Calculated properties

A surface Ta atom (bonded to 10 Ta, and to 2 F of the adsorbate; level with the adsorbate-free surface's top heavy atom) beside reacted ClF3 (split into Cl (on Ta) and 3 × F (on Ta)) on bare Ta(110) surface (areal coverage of 0.81 per square nanometer) was studied in r²SCAN on r²SCAN+rVV10 geometries (remark: other products may be lower), where its initial-state Bader charge of Ta (no core hole) equals 0.39 e and its final-state partial charge on Ta from Bader analysis, including the charge of the core hole equals -0.28 e.
Within r2SCAN, Ta on Mo's site in Mo3Si (Pm-3n) is found to have a Bader charge on Ta of 0.80 e, a local magnetic moment on Ta of 0 μB, a relaxation volume of 2.3 Å3, a shortest tantalum-molybdenum distance of 2.47 Å and a shortest tantalum-silicon distance of 2.74 Å.
Within r2SCAN, a complex of a Ca dopant on a Hf site and a Ta dopant on a Hf site (CaHf–TaHf) in baddeleyite-type HfO2 (charge -1, atom: Ta with 7 O at 1.90 to 2.24 Å, part of the defect) is found to have a ground-state partial charge on tantalum from Bader analysis of 2.92 e.
Within r²SCAN on r²SCAN+rVV10 geometries, a surface Ta atom (bonded to 5 N, and to C of the adsorbate; 0.6 Å below the adsorbate-free surface's top heavy atom; one of 2 alike) beside reacted CF (split into C (on N and Ta) and F (on Ta)) on distorted, bare (100) slab of cubic TaN (areal coverage of 0.65 per square nanometer) (remark: the thin slab distorts; the surface is metastable, as it has a lower form; other products may be lower) is found to have an initial-state Bader charge of Ta (no core hole) of 1.88 e and a final-state partial charge on Ta from Bader analysis, including the charge of the core hole of 1.38 e.
Within r2SCAN, a Ta atom (bonded to 1 O at 2.04 Å and 5 N at 2.07 to 2.31 Å; bonded to the added O; 2.1 Å into the electrode from the electrode's outer plane) at interstitial O (3.3 Å into the electrode from the electrode's outer plane) in a stack of amorphous SiO2 capacitor with TaN(001) electrodes and 4.0 excess O atoms per nm² (remark: one small model of the interface; includes a wider rearrangement of the stack) is found to have a ground-state atoms-in-molecules (AIM) charge on Ta of 2.00 e.
an Ta atom dissolved interstitially in amorphous W36Si14N50 (seeded in the largest open-volume sites and relaxed, site-averaged) was studied in r2SCAN (remark: a learned potential made the glass), where its atoms-in-molecules (AIM) charge on Ta in its relaxed site equals 2.15 e, its Bader atomic volume of Ta in the relaxed resting position equals 12.2 Å3, its magnetic moment of Ta at rest equals 0 μB and its nearest-neighbor distance of Ta in the relaxed structure equals 2.00 Å.
Within r2SCAN, a Ta atom (bonded to 5 N at 2.06 to 2.38 Å; 2.1 Å from the defect's centre; in the electrode's outer plane) at an O vacancy (1.9 Å into the monoclinic HfO2(001) from the electrode's outer plane) in a stack of monoclinic-phase HfO2(001) capacitor with TaN(001) electrodes (remark: one small model of the interface; the stack has a lower, rebuilt form; atoms move off their sites) is found to have a ground-state atoms-in-molecules (AIM) charge on Ta of 1.88 e.